SOGGA run on IrPt7Ni2 in Cm (remark: doubtful: it includes the strain energy of another functional's geometry) finished: energy of mixing from Ir4Ni and Pt4Ni in the R-3m structure = 24.35 meV/atom